Simulation summary

formula & symmetry & case & method & remark & result \\
\hline
AlAs & - & vanadium on the Al site, spin magnetic moments of 2 and 3 μB in charge states 0 and -1, respectively & DD-r2SCAN & - & mass-weighted displacement ΔQ between the charge states (0/-1) 2.26 amu^½ Å; largest displacement of an atom between the charge states (0/-1) 0.18 Å \\
diamond cubic Si & Fd-3m & C on Si's site next to interstitial Fe, net spin 3 μB at charge +1 and 2 μB at charge 0, in a metastable form at charge 0 & HISS & the pair isn't bound at some charges & mass-weighted displacement ΔQ between the charge states (+1/0) 0.85 amu^½ Å; largest displacement of an atom between the charge states (+1/0) 0.04 Å \\
interstitial O near the a-ZrO2/a-Al2O3 interface & - & 1.5 Å from interface 1 in the amorphous Al2O3 layer, with 1 Al and 3 Zr nearest neighbors at charge +2 versus 3 Al and 1 Zr at charge -2 & DFT-HSE06 & one site in one model; a metastable level; the defect moves or rebonds away from this site; its depth differs with its charge; this method missed its lab check; includes rebonding & mass-weighted displacement ΔQ between the charge states (+2/+1) 17.2 amu^½ Å \\
interstitial O near the a-HfO2/a-In2O3 interface & - & d = 6.8 Å from interface 1 into a-In2O3, first shell: 1 In / 2 O (charge +2), 4 In (charge -2) & DFT-HSE06 & one site in one model; one charge is only metastable; the glass itself may hold the carrier; includes a wider rearrangement of the stack; the defect moves or rebonds away from this site; its depth differs with its charge; this method missed its lab check; includes rebonding & mass-weighted displacement ΔQ between the charge states (0/-2) 24.0 amu^½ Å \\
beta-Si3N4 & - & C on the Si site adjacent to a vacancy on the N sublattice, at the N site with 3 Si neighbors (average distance 1.74 Å), spin moment 0 μB in the -1 charge state and 1 μB in the -2 charge state, with the -1 charge state in a metastable structure & DFT-HSE06 & - & mass-weighted displacement ΔQ between the charge states (-1/-2) 1.01 amu^½ Å; largest displacement of an atom between the charge states (-1/-2) 0.11 Å \\
O interstitial near the m-HfO2(001)/a-SiO2 interface & - & 0.3 Å into the monoclinic HfO2 from interface 2, bonded to 2 O at charge +2, bonded to 2 Hf + 1 Si at charge -2 & DFT-HSE06 & one site in one model; this method missed its lab check; includes rebonding & mass-weighted displacement ΔQ between the charge states (0/-2) 9.5 amu^½ Å \\
O vacancy close to the SiO2/Si0.25Ge0.75(001) interface, with unstrained Si0.25Ge0.75 & - & layer: amorphous SiO2, distance from interface 2: 1.6 Å, bonded atoms: 2 Si & DFT-HSE06 & one site in one model; one charge is only metastable; this method missed its lab check & mass-weighted displacement ΔQ between the charge states (+2/+1) 4.0 amu^½ Å \\
N vacancy close to the GaN(0001)/HfO2 interface & - & 1.5 Å into GaN from interface 1, Ga-face GaN (0001) / HfO2, 4-fold Ga coordination & DFT-HSE06 & one site in one model; the defect moves or rebonds away from this site; includes a wider rearrangement of the stack; not converged with the cell's size; this method missed its lab check; includes rebonding & mass-weighted displacement ΔQ between the charge states (+3/+1) 18.4 amu^½ Å \\
AlN & - & Hf on the Al site adjacent to a vacancy on the N sublattice, spin magnetic moments of 1 and 0 μB in charge states -1 and -2, respectively & DD-r2SCAN & - & mass-weighted displacement ΔQ between the charge states (-1/-2) 1.23 amu^½ Å; largest displacement of an atom between the charge states (-1/-2) 0.10 Å \\
low quartz (SiO2) & - & C on the Si site adjacent to a vacancy on the O sublattice, M_tot = 1 μ_B at q = +1, M_tot = 0 μ_B at q = 0, metastable state at q = 0 & DFT-r2SCAN & one charge is never the lowest (negative U) & mass-weighted displacement ΔQ between the charge states (+1/0) 10.46 amu^½ Å; largest displacement of an atom between the charge states (+1/0) 1.16 Å \\
MgO & - & Pd on the Mg site, spin magnetic moments of 0 and 1 μB in charge states +2 and +1, respectively & DFT-HSE06 & - & mass-weighted displacement ΔQ between the charge states (+2/+1) 1.45 amu^½ Å; largest displacement of an atom between the charge states (+2/+1) 0.20 Å \\
O_i in the interfacial region of HfO2 on Ge(001) & - & 0.5 Å into the Ge from interface 1, the upper (001) face of Ge against HfO2, bonded to 2 Ge at charge +2, bonded to 1 Ge + 1 Hf at charge -2 & DFT-HSE06 & one site in one model; one charge is only metastable; includes a wider rearrangement of the stack; not converged with the cell's size; this method missed its lab check; includes rebonding & mass-weighted displacement ΔQ between the charge states (+2/+1) 21.3 amu^½ Å \\